Relaxed structures from a DFT study of S on C's site at the Si core of the 30° Shockley partial in SiC (F-43m)

They can include metastable forms and reference structures, such as a clean host or a free molecule. Learned potentials proposed many of the starting structures, and made any amorphous part.

The defect in the dipole's cell (C287SSi288), relaxed in r2SCAN:
576
Lattice="16.4965 -15.1155 0.7512 15.6266 15.1155 -0.6638 0 0 12.3218" pbc="T T T"
C 9.611 7.225 -0.269
Si 20.336 5.351 -0.171
C 20.32 7.228 -0.176
Si 11.407 7.851 -0.187
Si 22.09 7.861 -0.23
C 11.429 9.748 -0.167
Si 13.269 2.826 -0.093
C 13.222 4.712 -0.144
C 18.569 4.721 -0.13
Si 15 5.34 -0.126
C 14.986 7.226 -0.135
Si 16.765 7.853 -0.132
C 16.772 9.739 -0.105
Si 13.225 10.371 -0.108
Si 18.549 10.362 -0.124
C 18.57 12.247 -0.071
Si 11.665 0.3 0.041
C 13.276 12.263 -0.035
Si 15.075 12.899 -0.018
C 9.973 -0.365 0.116
Si 9.987 -2.253 0.23
C 22.538 -5.373 0.35
Si 8.252 -4.815 0.367
Si 24.333 -4.696 0.4
C 8.272 -2.996 0.361
C 24.365 -2.757 0.362
Si 20.491 -2.091 0.412
C 6.462 -5.391 0.453
Si 4.707 -2.236 0.548
Si 26.195 -2.169 0.671
C 4.736 -0.34 0.66
Si 3.05 0.317 0.746
C 31.687 -0.321 0.844
Si 29.935 0.319 0.897
C 3.238 2.208 0.916
C 26.312 -0.283 0.953
Si 5.061 2.813 0.979
Si 26.525 2.897 1.135
C 5.102 4.706 1.064
C 26.544 4.767 1.167
Si 6.911 5.302 1.199
Si 8.718 7.862 1.248
C 7.368 -0.504 1.26
C 8.786 2.141 1.32
C 24.753 2.346 1.252
C 10.525 4.7 1.33
Si 22.992 5.391 1.284
C 22.982 7.257 1.293
Si 10.566 2.807 1.386
Si 21.268 2.854 1.398
C 15.9 4.714 1.422
C 21.233 4.732 1.36
Si 12.314 5.333 1.38
Si 17.674 5.344 1.411
C 12.305 7.225 1.365
C 17.656 7.227 1.403
Si 14.094 7.851 1.403
Si 19.431 7.852 1.376
C 14.108 9.743 1.432
C 19.43 9.731 1.398
Si 15.895 10.37 1.446
C 23.088 -0.313 1.49
C 14.176 2.197 1.47
C 19.507 2.222 1.461
Si 15.946 2.829 1.469
C 15.937 12.26 1.509
Si 17.724 12.894 1.497
C 12.522 -0.325 1.619
C 17.835 -0.311 1.581
Si 9.002 0.266 1.572
Si 14.275 0.312 1.581
Si 19.581 0.349 1.566
Si 24.732 0.528 1.593
C 14.404 -12.901 1.692
Si 16.188 -12.271 1.673
C 16.232 -10.381 1.733
Si 18.019 -9.757 1.746
Si 16.215 -4.721 1.745
C 16.158 -2.833 1.693
Si 12.605 -2.209 1.707
Si 17.913 -2.197 1.703
Si 12.69 -9.735 1.78
C 12.689 -7.856 1.798
C 18.032 -7.866 1.769
Si 14.464 -7.23 1.768
Si 19.821 -7.25 1.81
C 19.812 -5.351 1.787
C 14.443 -5.347 1.755
Si 10.886 -4.734 1.817
Si 21.599 -4.729 1.848
C 10.852 -2.853 1.782
C 21.562 -2.828 1.79
Si 7.359 -2.305 1.841
Si 23.349 -2.158 1.807
C 23.424 -7.904 1.934
Si 9.134 -7.246 1.896
C 9.123 -5.379 1.91
C 25.227 -5.336 1.971
Si 5.576 -4.764 2.008
C 5.589 -2.893 2.037
Si 27.036 -4.733 2.116
Si 5.799 0.27 2.116
C 27.082 -2.837 2.198
Si 28.898 -2.216 2.267
C 2.192 -0.327 2.279
Si 0.446 0.316 2.327
C 29.035 -0.32 2.415
Si 27.304 0.329 2.505
C 5.99 2.148 2.509
C 27.38 2.228 2.644
Si 25.66 5.388 2.73
Si 7.819 2.738 2.785
Si 23.889 2.95 2.821
C 7.816 4.655 2.771
C 23.875 4.801 2.812
Si 9.608 5.316 2.844
C 9.612 7.225 2.813
Si 22.093 7.869 2.85
C 22.161 2.227 2.935
C 13.218 4.708 2.936
Si 20.338 5.354 2.909
C 14.987 7.226 2.945
C 20.322 7.233 2.905
Si 11.406 7.852 2.893
Si 16.767 7.855 2.949
C 11.425 9.75 2.916
Si 22.22 0.338 3.043
C 11.481 2.183 2.967
C 16.85 2.204 3.019
Si 13.262 2.821 2.989
Si 18.607 2.845 2.997
C 18.569 4.725 2.951
Si 14.999 5.339 2.955
C 16.778 9.743 2.974
Si 13.221 10.371 2.975
Si 18.559 10.368 2.956
C 13.268 12.264 3.048
C 18.603 12.259 3.007
C 15.184 -0.318 3.127
C 20.483 -0.305 3.114
Si 11.581 0.302 3.134
Si 16.931 0.322 3.108
Si 15.064 12.898 3.065
C 17.061 -12.904 3.202
Si 18.858 -12.277 3.215
C 13.503 -2.84 3.247
C 18.849 -2.833 3.25
Si 15.257 -2.201 3.22
C 9.789 -0.346 3.217
Si 13.532 -12.263 3.252
C 13.567 -10.374 3.303
C 18.906 -10.385 3.287
Si 20.704 -9.768 3.343
Si 15.347 -9.748 3.283
C 15.354 -7.861 3.304
Si 17.134 -7.234 3.306
C 11.783 -5.358 3.343
C 17.118 -5.347 3.291
Si 13.548 -4.721 3.296
Si 18.894 -4.72 3.313
Si 9.942 -2.22 3.315
Si 20.618 -2.187 3.29
C 10.03 -7.865 3.409
C 20.724 -7.871 3.36
Si 11.801 -7.234 3.351
Si 22.518 -7.248 3.441
C 22.525 -5.336 3.404
C 24.336 -2.752 3.413
C 6.454 -5.373 3.533
Si 8.216 -4.735 3.453
Si 24.319 -4.681 3.471
C 8.178 -2.819 3.453
Si 4.769 -2.244 3.624
Si 26.187 -2.183 3.735
C 4.948 -0.352 3.716
Si 3.15 0.302 3.808
C 31.659 -0.322 3.93
C 26.423 -0.316 4.044
Si 29.912 0.32 3.987
Si 24.776 0.527 3.956
C 3.263 2.197 3.989
Si 5.076 2.806 4.051
C 5.107 4.705 4.135
Si 26.538 2.905 4.219
C 26.55 4.772 4.249
C 24.781 2.342 4.338
Si 6.911 5.311 4.27
Si 8.713 7.868 4.325
C 8.752 2.122 4.419
C 10.519 4.69 4.412
C 21.231 4.732 4.44
Si 22.99 5.393 4.369
C 12.304 7.222 4.445
C 22.981 7.258 4.373
C 14.178 2.197 4.547
C 19.505 2.214 4.536
Si 10.553 2.793 4.473
Si 15.946 2.831 4.547
Si 21.262 2.851 4.478
C 15.9 4.715 4.502
Si 12.311 5.328 4.461
Si 17.672 5.346 4.491
C 17.655 7.228 4.484
Si 14.093 7.849 4.483
Si 19.43 7.851 4.457
C 14.109 9.741 4.51
C 19.428 9.729 4.482
Si 15.896 10.369 4.524
C 23.198 -0.274 4.594
Si 14.276 0.312 4.642
Si 19.58 0.332 4.631
C 15.941 12.26 4.582
Si 17.727 12.895 4.568
C 12.527 -0.328 4.667
C 17.83 -0.314 4.661
C 14.396 -12.9 4.774
Si 16.183 -12.269 4.754
C 16.23 -10.379 4.813
Si 18.018 -9.752 4.826
C 18.033 -7.861 4.849
Si 14.465 -7.229 4.85
C 14.444 -5.345 4.838
Si 16.217 -4.717 4.823
C 10.851 -2.859 4.837
C 16.162 -2.831 4.771
C 21.577 -2.813 4.842
Si 12.603 -2.212 4.774
Si 17.927 -2.202 4.762
Si 8.93 0.258 4.824
Si 12.694 -9.732 4.861
C 12.691 -7.853 4.881
Si 19.824 -7.238 4.886
C 19.816 -5.343 4.865
Si 10.887 -4.737 4.884
Si 21.606 -4.714 4.915
Si 23.369 -2.141 4.876
C 23.421 -7.891 5.003
Si 9.134 -7.248 4.957
C 9.124 -5.383 4.955
C 25.221 -5.332 5.05
Si 5.573 -4.769 5.1
Si 7.336 -2.298 5.103
Si 27.028 -4.73 5.198
C 5.577 -2.902 5.151
C 27.065 -2.835 5.282
C 2.205 -0.324 5.322
Si 28.884 -2.21 5.351
Si 0.454 0.316 5.383
Si 5.722 0.288 5.369
C 29.01 -0.314 5.518
Si 27.256 0.339 5.601
C 5.957 2.174 5.606
C 7.34 -0.492 5.684
C 27.379 2.232 5.729
C 7.811 4.665 5.848
Si 25.655 5.391 5.809
Si 7.799 2.754 5.874
Si 23.893 2.911 5.888
C 23.879 4.781 5.886
Si 9.606 5.319 5.923
C 9.611 7.227 5.89
Si 22.09 7.862 5.93
C 11.498 2.184 6.046
C 22.158 2.23 6.01
C 13.222 4.712 6.017
C 18.567 4.724 6.029
Si 15 5.34 6.036
Si 20.336 5.351 5.989
C 14.987 7.226 6.026
C 20.32 7.228 5.985
Si 11.407 7.852 5.972
Si 16.766 7.853 6.03
C 11.428 9.747 5.991
Si 18.549 10.363 6.037
Si 22.252 0.352 6.093
C 16.847 2.204 6.098
Si 13.268 2.826 6.068
Si 18.606 2.846 6.068
C 16.773 9.739 6.056
Si 13.224 10.37 6.051
C 18.571 12.247 6.09
C 13.278 12.262 6.12
Si 15.075 12.898 6.14
C 15.166 -0.317 6.206
C 20.497 -0.295 6.166
Si 11.665 0.3 6.202
Si 16.92 0.321 6.181
C 17.065 -12.904 6.276
Si 13.53 -12.263 6.335
Si 18.863 -12.277 6.289
C 13.491 -2.836 6.326
C 18.847 -2.831 6.316
Si 15.248 -2.199 6.291
Si 20.613 -2.177 6.306
C 9.973 -0.366 6.277
C 13.568 -10.375 6.385
C 18.908 -10.386 6.361
Si 20.706 -9.772 6.419
Si 15.347 -9.748 6.363
C 15.355 -7.861 6.385
C 20.724 -7.872 6.438
Si 11.796 -7.229 6.431
Si 17.134 -7.234 6.386
C 11.774 -5.351 6.424
C 17.119 -5.346 6.371
Si 13.542 -4.719 6.376
Si 18.895 -4.717 6.38
Si 9.986 -2.253 6.391
C 10.022 -7.852 6.49
Si 22.517 -7.248 6.512
C 22.523 -5.337 6.482
Si 8.252 -4.815 6.527
C 8.272 -2.996 6.522
C 24.326 -2.76 6.495
C 6.462 -5.391 6.613
Si 24.316 -4.683 6.554
Si 4.708 -2.235 6.709
Si 26.157 -2.172 6.811
C 4.737 -0.339 6.82
Si 3.051 0.317 6.906
C 31.687 -0.321 7.004
C 26.308 -0.284 7.112
Si 29.935 0.32 7.055
C 3.238 2.208 7.076
Si 5.061 2.815 7.138
C 5.102 4.707 7.221
Si 26.525 2.899 7.293
C 26.544 4.768 7.328
C 7.368 -0.504 7.421
C 24.752 2.351 7.411
Si 6.91 5.305 7.351
Si 22.992 5.392 7.443
Si 8.717 7.865 7.404
C 8.786 2.142 7.48
Si 10.566 2.808 7.546
C 10.525 4.7 7.49
C 21.233 4.733 7.521
Si 12.314 5.333 7.541
C 12.306 7.225 7.526
C 22.982 7.257 7.454
Si 19.431 7.851 7.537
C 23.088 -0.307 7.646
C 14.177 2.197 7.631
C 19.506 2.224 7.61
Si 15.946 2.829 7.628
Si 21.268 2.853 7.553
C 15.901 4.714 7.583
Si 17.674 5.344 7.572
C 17.656 7.227 7.565
Si 14.094 7.852 7.564
C 14.108 9.743 7.592
C 19.43 9.732 7.559
Si 15.895 10.37 7.607
C 17.833 -0.309 7.732
Si 9.002 0.266 7.733
Si 14.275 0.312 7.741
Si 19.578 0.352 7.675
Si 24.732 0.533 7.74
C 15.937 12.26 7.669
Si 17.724 12.894 7.657
Si 16.188 -12.271 7.833
C 16.154 -2.832 7.843
Si 17.906 -2.194 7.812
C 12.522 -0.325 7.781
C 14.404 -12.901 7.852
C 16.232 -10.381 7.893
Si 18.02 -9.757 7.906
Si 12.691 -9.734 7.94
C 18.032 -7.865 7.929
Si 14.464 -7.23 7.928
C 14.443 -5.346 7.916
C 19.811 -5.349 7.944
Si 16.215 -4.72 7.9
C 10.852 -2.853 7.943
C 21.557 -2.825 7.893
Si 12.605 -2.209 7.868
Si 23.342 -2.154 7.939
C 12.69 -7.855 7.959
Si 19.821 -7.248 7.963
Si 10.887 -4.734 7.978
Si 21.596 -4.725 7.984
Si 7.359 -2.305 8.003
C 23.424 -7.9 8.078
Si 9.134 -7.245 8.057
C 9.123 -5.379 8.071
C 25.226 -5.333 8.129
Si 5.576 -4.764 8.169
C 5.59 -2.893 8.198
Si 27.036 -4.733 8.271
C 27.086 -2.835 8.339
Si 5.799 0.27 8.277
Si 28.901 -2.215 8.418
C 2.192 -0.327 8.439
Si 0.446 0.315 8.487
C 29.037 -0.32 8.573
Si 27.308 0.332 8.656
C 5.99 2.149 8.669
C 27.381 2.23 8.803
Si 7.818 2.738 8.944
C 7.816 4.657 8.928
Si 25.661 5.39 8.89
Si 23.89 2.958 8.977
C 23.875 4.805 8.972
Si 9.608 5.316 9.004
C 9.611 7.225 8.971
Si 22.093 7.869 9.011
C 11.481 2.183 9.128
C 22.164 2.23 9.097
C 13.218 4.708 9.098
C 18.571 4.722 9.111
Si 14.999 5.338 9.116
Si 20.339 5.354 9.069
C 14.987 7.226 9.107
C 20.322 7.233 9.066
Si 11.406 7.853 9.052
Si 16.767 7.854 9.11
C 16.778 9.742 9.135
C 11.425 9.751 9.074
Si 13.221 10.372 9.134
Si 18.559 10.367 9.117
Si 20.458 -2.082 9.153
Si 22.229 0.347 9.187
C 16.852 2.203 9.179
Si 13.262 2.821 9.15
Si 18.609 2.842 9.153
C 13.268 12.265 9.205
C 18.602 12.258 9.168
Si 15.065 12.898 9.224
C 15.186 -0.318 9.287
C 20.471 -0.258 9.25
Si 11.582 0.302 9.295
Si 16.933 0.322 9.261
C 17.06 -12.905 9.362
Si 13.533 -12.262 9.411
Si 18.857 -12.279 9.375
C 18.904 -10.389 9.447
Si 15.346 -9.749 9.443
C 13.506 -2.84 9.408
C 18.81 -2.836 9.388
Si 15.26 -2.201 9.377
C 9.789 -0.345 9.378
C 13.567 -10.374 9.464
Si 20.702 -9.777 9.501
C 15.353 -7.861 9.465
C 20.721 -7.879 9.517
Si 11.801 -7.233 9.511
Si 17.131 -7.237 9.463
C 11.784 -5.357 9.504
C 22.536 -5.359 9.546
C 17.117 -5.349 9.451
Si 13.55 -4.721 9.457
Si 18.889 -4.729 9.457
Si 9.943 -2.22 9.476
C 10.031 -7.864 9.57
Si 22.524 -7.282 9.588
Si 8.217 -4.735 9.614
Si 24.333 -4.687 9.633
C 8.178 -2.818 9.614
C 24.369 -2.753 9.556
C 6.455 -5.373 9.694
Si 4.769 -2.244 9.785
Si 26.233 -2.181 9.88
C 4.948 -0.352 9.877
Si 3.149 0.301 9.969
C 31.659 -0.322 10.091
Si 29.913 0.32 10.147
Si 24.797 0.557 10.099
C 26.431 -0.311 10.202
C 3.262 2.195 10.15
Si 5.076 2.802 10.212
C 5.106 4.701 10.296
Si 26.544 2.912 10.38
C 26.552 4.777 10.41
Si 6.914 5.301 10.432
C 24.786 2.357 10.497
Si 22.99 5.394 10.531
C 22.981 7.258 10.534
Si 8.717 7.86 10.487
C 8.751 2.123 10.58
Si 10.553 2.793 10.634
Si 21.263 2.851 10.641
C 10.518 4.691 10.573
C 21.231 4.731 10.601
Si 12.311 5.328 10.622
C 12.303 7.222 10.605
C 17.656 7.226 10.645
Si 14.093 7.85 10.644
Si 19.43 7.85 10.618
C 19.428 9.729 10.643
C 14.18 2.197 10.709
C 19.506 2.213 10.699
Si 15.949 2.829 10.708
C 15.901 4.714 10.663
Si 17.674 5.343 10.652
C 14.108 9.741 10.671
Si 15.895 10.369 10.685
C 15.939 12.26 10.744
Si 17.726 12.895 10.729
C 12.529 -0.327 10.828
C 17.831 -0.313 10.823
C 23.22 -0.251 10.764
Si 14.279 0.311 10.804
Si 19.573 0.337 10.795
C 14.395 -12.901 10.934
Si 16.182 -12.272 10.914
C 16.165 -2.831 10.933
Si 12.606 -2.212 10.935
Si 17.922 -2.194 10.925
C 16.226 -10.383 10.974
Si 18.013 -9.762 10.987
Si 12.696 -9.729 11.022
C 12.692 -7.852 11.042
C 18.023 -7.872 11.011
Si 19.811 -7.277 11.047
Si 14.465 -7.228 11.011
C 19.797 -5.371 11.029
C 14.446 -5.344 10.999
Si 10.888 -4.737 11.045
Si 16.22 -4.717 10.985
C 10.854 -2.858 10.998
S 21.587 -2.811 10.994
Si 8.929 0.259 10.985
Si 9.135 -7.248 11.118
C 9.124 -5.383 11.116
Si 21.616 -5.02 11.097
Si 23.672 -2.029 11.069
C 23.424 -7.902 11.165
C 25.225 -5.334 11.212
Si 5.572 -4.769 11.261
C 5.577 -2.902 11.311
Si 7.336 -2.298 11.264
Si 27.038 -4.732 11.36
C 27.078 -2.834 11.445
Si 28.895 -2.21 11.512
C 2.204 -0.324 11.483
Si 0.453 0.315 11.544
Si 5.721 0.287 11.53
C 29.012 -0.314 11.679
C 7.34 -0.492 11.844
Si 27.261 0.342 11.763
C 5.957 2.173 11.768
C 27.38 2.233 11.89
Si 7.799 2.752 12.036
C 7.81 4.664 12.013
C 23.879 4.781 12.048
Si 25.656 5.392 11.971
Si 23.896 2.913 12.053
Si 9.606 5.317 12.085
C 11.498 2.184 12.206
C 22.159 2.23 12.173
Si 18.607 2.842 12.235
C 20.493 -0.275 12.347
Si 22.259 0.359 12.274
C 16.849 2.201 12.261
C 17.063 -12.906 12.437
C 15.169 -0.318 12.37
Si 16.923 0.319 12.35
Si 13.531 -12.263 12.497
Si 18.861 -12.281 12.45
C 13.568 -10.375 12.546
C 18.906 -10.39 12.522
Si 15.346 -9.749 12.525
C 15.354 -7.862 12.546
C 17.119 -5.348 12.534
Si 13.544 -4.719 12.538
C 13.496 -2.836 12.489
C 18.825 -2.836 12.496
Si 15.254 -2.2 12.458
Si 20.704 -9.783 12.583
C 20.722 -7.884 12.604
Si 11.797 -7.229 12.592
Si 17.131 -7.238 12.55
C 11.775 -5.351 12.585
Si 18.893 -4.728 12.559
C 10.022 -7.852 12.651
Si 22.526 -7.289 12.693
